Simulation summary

RPBE//rev-vdW-DF2 predicts that Ir(MeCp)(chd) adsorbed on Ir(211) precovered with 7.7 NH per nm² (1.82 nm² cell, chd: 1,3-cyclohexadiene) (remark: a rough estimate, and no saddle; the path's top lies elsewhere) has a ΔE_pen of the molecule through the layer, relative to the free gas-phase molecule of 3.07 eV. optB86b-vdW predicts that a bilayer of HfSSe (S-Hf-Se from the bottom) on ZrS2 in AbC CbA stacking (sites lettered from the bottom, anions in capitals, strained to a common lattice) (remark: not checked against measurements) has an out-of-plane potential difference (top minus bottom, in vacuum) of 33.4 mV. r2SCAN+rVV10 gives one N2 molecule in non-crystalline LaAlO3 (at one cell's bottleneck, centred 1.47 Å from the nearest atom of the undisturbed glass, closest contact N to O 2.46 Å, at the transition state) (remark: a learned potential made the glass; bonds of the glass change; the gas only turns or shifts at the saddle; one of the path's saddles is unconfirmed, so the barrier may be too low; a lower path may be missing) a highest harmonic vibrational wavenumber of the guest in the rigid glass of 2340 cm-1, an ω_harm of the guest (2nd highest mode, fixed host) of 330 cm-1, a 3rd highest harmonic frequency of the guest (host atoms fixed) of 310 cm-1, a 4th highest harmonic frequency of the guest (host atoms fixed) of 220 cm-1 and a 5th highest harmonic frequency of the guest (host atoms fixed) of 170 cm-1. r2SCAN meta-GGA predicts that S migration by the interstitial mechanism in Ta2N [P-31m] (at rest S takes a site of N and pushes that atom out, at the highest saddle for diffusion in three dimensions, S next to 6 Ta and 1 N, host N displaced off the lattice sites) has a S vibrational energy ħω (lowest of three modes, frozen host lattice) of 46 meV, a ħω_2 of S in the frozen host (ω1 ≤ ω2 ≤ ω3) of 54 meV and an energy of the highest of the three local vibrational modes of S in a frozen host lattice of 57 meV. r2SCAN+rVV10 predicts that (Li, Ta) co-doped layered hexagonal AlN with 4.17% Li and 4.17% Ta on the cation sites, layers held flat (stress-free, one quasi-random Al44Li2Ta2N48 cell) (remark: not checked against measurements) has a lattice parameter a of 3.307 angstrom and a lattice constant c of 4.166 angstrom. TASK on r2SCAN geometries gives zinc-doped BAs (F-43m) with a dopant concentration of 5.7×10²⁰ atoms/cm³ (1.56% of the boron replaced) (periodically doped with neutral impurities, r2SCAN cell parameters from before doping, excluding SOC) (remark: not checked against measurements) a number of delocalised holes introduced per dopant of 1. optB88-vdW//rev-vdW-DF2 gives adsorbed Rh(CH3C(O)CHC(CH2)O)(CO)2 on the (100) surface of rhodium (remark: the same calculation in rev-vdW-DF2 missed its lab check) a reaction energy to form it from solid rhodium and gaseous CH4, H2O and H2 of 5.76 eV. HSE06 hybrid DFT predicts that a regular O atom near the interface of SiO2 on Si0.75Ge0.25(001) strained to Si (0.5 Å into the amorphous SiO2 from interface 1, total charge +1, reaction: H in a bond of the channel → H on the interface's O) (remark: one path at one site in one model; the reactants have a lower arrangement; not checked against measurements) has an ETS − EIS of 1.43 eV and a total-energy change from initial to final state of 0.07 eV. RPBE//rev-vdW-DF2 gives CH3CH2OH adsorbed on the MeCp-precovered Ru(0001) surface (1.9 MeCp/nm²) (1.59 nm² cell) (remark: the same calculation in rev-vdW-DF2 missed its lab check on clean surfaces; the clean surface's cell may differ in width) a ΔΔE_ads vs. clean surface (positive = weaker binding) of 0.23 eV. r2SCAN meta-GGA predicts that an O atom (bonded to 1 Ga and 3 Zn; 3.96 Å from the defect) at an O vacancy (charge 0; the missing O was bonded to 2 Ga and 1 Zn; nearest metals Zn at 1.4 Å, Ga at 1.7 Å, Ga at 3.0 Å, Ga at 3.1 Å and Ga at 3.4 Å) in a-GaZnO (Ga:Zn = 1:1) (remark: such values missed their lab check; a learned potential made the glass) has a ¹⁷O C_Q of -2.54 MHz and an asymmetry parameter η of the electric field gradient tensor of 0.62. r2SCAN meta-GGA gives an O atom (bonded to 1 In and 3 Zn; 2.92 Å from the defect) at an O vacancy holding one H (charge +1; as H on metal; the missing O was bonded to 4 Zn; nearest metals Zn at 1.9 Å, Zn at 2.0 Å, Zn at 2.1 Å, Zn at 2.7 Å and Zn at 3.4 Å) in a-InZnO (In:Zn = 1:3) (remark: such values missed their lab check; a learned potential made the glass) a ¹⁷O C_Q of -2.01 MHz and an asymmetry parameter η of the electric field gradient tensor of 0.82. ωB97M-V/SMD//B3LYP-D4 predicts that the second intermediate in the aqueous cleavage of the Si-O bond of SiF3-OAl(OH)3⁻ (a cluster model of a silicate of Al) by F⁻ (3 further explicit waters, etchant at 1 mol/L, associative path; at this point: adduct) (remark: continuum solvation is poor at so high a charge) has a Wiberg bond order (WBO) of the silicon–oxygen bond to the leaving group of 0.64, a partial charge on the central Si from IAO population analysis of 1.96 e and an IAO charge on the leaving O of -1.08 e. HSE06 hybrid DFT predicts that the Zn_Sn–Zn_Sn center in cassiterite (tin dioxide) (charge -3, spin 1/2, about Cs symmetry, nucleus: Sn with 6 O at 2.01 to 2.10 Å, 3.69 Å from the atom with the most spin) (remark: the isotropic part lacks core polarization) has a tin-119 hyperfine tensor eigenvalue with the smallest absolute value of 9.04 MHz, a ¹¹⁹Sn HFC tensor principal value (second largest in magnitude) of 10.2 MHz and a tin-119 hyperfine tensor eigenvalue with the largest absolute value of 10.6 MHz. RPBE//rev-vdW-DF2 predicts that Hhfac adsorbed on Al/Cu-terminated η2-CuAl(001) (axes b < c < a) (Hhfac: hexafluoroacetylacetone (enol)) (remark: the same calculation in rev-vdW-DF2 missed its lab check on binding energies) has an adsorption free energy in the harmonic approximation at 200 °C and 10 Pa of 0.00 eV, an adsorption free energy in the harmonic approximation at 300 °C and 10 Pa of 0.31 eV and an adsorption free energy in the harmonic approximation at 400 °C and 10 Pa of 0.61 eV. r2SCAN+rVV10 predicts that a top Zn atom (originally bonded to 4 Cl) carrying 2 PEt3 on δ-ZnCl2(100) surface (1.82 nm² cell) has a net Bader charge on the Zn atom of 0.94 e, an overall QTAIM (Bader) charge of the ligands of 0.58 e, a displacement of the Zn atom toward the vacuum of 1.62 angstrom, a length of the shortest bond between Zn and a surface atom of 2.39 angstrom and a remaining back-bond count of the Zn atom to the surface of 3. HSE06 on r2SCAN geometries gives an O atom (bonded to 2 In and 1 Ga; 3.34 Å from the defect) at an O vacancy holding one H (charge +1; as H on metal; the missing O was bonded to 1 In and 2 Ga; nearest metals Ga at 1.8 Å, Ga at 1.9 Å, In at 2.4 Å, Ga at 3.2 Å and Ga at 3.5 Å) in amorphous In-Ga-Zn oxide (In:Ga:Zn = 1:4:1) (remark: such values missed their lab check; a learned potential made the glass) a ¹⁷O C_Q of 5.63 MHz.